Calculated properties

Calculations on O_i in rock salt magnesia (total spin moment of 1 μB in the -1 charge state and 0 μB in the -2 charge state) with r²SCAN + one-dimensional multiphonon theory with HSE06 coupling (remark: one charge is never the lowest (negative U); the carrier changes its orbital on the way; one vibration describes it poorly; from an extrapolated curve; other routes probably dominate; such values missed their lab check badly, and real capture can be far faster) yield a hole capture cross-section σp at 300 K via direct multiphonon emission, defect charge q = -2 before capture of 1.7e-21 cm².
Calculations on H3O⁺-assisted cleavage of the Si–O bond by H3PO4 in water for the Si(OSiH3)3-OSiH3 cluster model of SiO2 (associative alternative to the most favorable pathway found, 1 M etchant as a preformed complex, 3 added explicit waters) with ωB97M-V/C-PCM//B3LYP-D4 (remark: this method missed its lab check) yield a largest free energy barrier at 25 °C measured from the reactants or any preceding minimum of 94.1 kJ/mol.
With r2SCAN, we obtain for a nearest-neighbor v_Si–C_Si pair in 4H-carborundum (P6_3mc) (h and k Si sites, moment 0 μB for q = 0 and 1 μB for q = -1, metastable structure for q = -1) (remark: the spin is unsure; may be a broken-symmetry spin state) a mass-weighted displacement ΔQ between charge states 0 and -1 of 0.72 amu^½ Å and a maximum ionic displacement between the 0 and -1 charge states of 0.10 Å.
Calculations on the reaction Mo(acac)3* → Mo(acac)2* + acac* on Mo(110) precovered with 3.4 C2H5 per nm² (1.75 nm² cell, acac: acetylacetonate) with RPBE//rev-vdW-DF2 (remark: it binds differently on the clean surface; the top lies below the separated reactants or products) yield a ΔETS relative to the clean surface (gas-phase reference for both) of 2.19 eV.
Calculations on N-covered Ru(10-10) at a coverage of 13.1 N atoms/nm², starting from the clean surface (0.92 nm² surface cell) with r²SCAN+rVV10 (remark: a rebuilt layer, which a real surface needn't reach; r2SCAN+rVV10's magnetism here may be an artefact) yield an initial mean Bader charge of surface Ru later bonded to 3 added N of -0.04 e, a mean net atomic charge (Bader) after modification, surface Ru with 3 added N neighbors of 0.77 e, an initial mean bond distance to back-bonded Ru neighbors, intact bonds, for surface Ru that takes up 3 added N of 2.631 Å and a mean d(Ru–Ru) of intact back bonds, post-modification, surface Ru with 3 added N of 2.814 Å.
With rev-vdW-DF2, we obtain for the reaction SiH3CH3* → CH3* + SiH3* on Si-terminated Mo5Si3(110) (remark: not checked against measurements) a ΔE of reaction with adsorbates at infinite separation of -0.20 eV.
Calculations on Al-terminated NiAl(100) with N at the transition state for inward diffusion (1.5 × 10¹⁴ N atoms/cm², between the preferred subsurface site in the top 2.15 Å and the preferred site 2.15–4.3 Å deep) with rev-vdW-DF2 (remark: run without spin, though it may be magnetic) yield a vibrational wavenumber of N in the frozen host (lower of two modes normal to the path) of 551 cm⁻¹ and a frequency ν of the stiffer of the two N vibrations perpendicular to the diffusion path, host held fixed of 737 cm⁻¹.
Calculations on SiHCl3 on the clean rutile SnO2(110) surface (coverage 0.78 per nm², reacted: split into SiCl3 (on O) and H (on O), 1 Si-H bond opened) with RPBE-D3//r²SCAN+rVV10 (remark: not checked against measurements; electrons probably enter the slab's conduction band, so it's sensitive to the cell and method; depends on the slab's thickness; other products may be lower) yield an E_ads for reactive adsorption from the gas phase (negative if exothermic) of -3.17 eV.
With optB88-vdW//rev-vdW-DF2, we obtain for the reaction Ni(dmap)2(g) + Si2H6(g) → Ni(s) + 2 SiH3OCH(CH2N(CH3)2)(CH3)(g) (dmap: 1-dimethylamino-2-propoxide) (remark: this method missed its lab check, putting depositions too far uphill) an electronic energy change of the reaction, ΔE of -2.22 eV, a ΔG at 200 °C with each gas at 1 bar of -2.38 eV, a ΔG at 300 °C with each gas at 1 bar of -2.42 eV and a ΔG at 400 °C with each gas at 1 bar of -2.46 eV.
Calculations on H loss from SiHCl3* to give SiCl3* and H* on the Si-terminated (111) facet of NiSi2 already carrying 8.7 Cl adatoms per nm² (surface cell area 1.15 nm²) with rev-vdW-DF2 (remark: this method missed its lab check on clean surfaces' barriers; the barrier may be too high, as the path starts above the reactants' lowest state; the surface itself rearranges; the layer rearranges into a higher form than its reference, and a lower one may exist; it binds differently on the clean surface) yield a ΔETS relative to the clean surface (gas-phase reference for both) of 2.18 eV.
Calculations on the reaction RhF6* → RhF5* + F* on Al/Rh-terminated RhAl(110) precovered with 15.8 Rh per nm² (1.01 nm² cell) with harmonic transition-state theory on optB88-vdW//rev-vdW-DF2 (remark: the same calculation in rev-vdW-DF2 missed its lab check on clean surfaces' barriers; the surface itself rearranges; may be too fast, as any rise to the separated fragments isn't counted) yield a log10 of the reactive sticking coefficient at 300 °C of 0.0.
With LC-ωPBE-D3(BJ)/SMD//B3LYP-D4, we obtain for the Ge-Ge bond of the germanium cluster model GeH(OH)2-GeH3 undergoing oxidation by H2O2 plus HF in aqueous solution (+3 explicit H2O, [preassociated etchant] = 1 M, stepwise oxidation) (remark: this method missed its lab check) a free energy of the product complex with respect to the isolated reactants at 25 °C of -363.8 kJ/mol.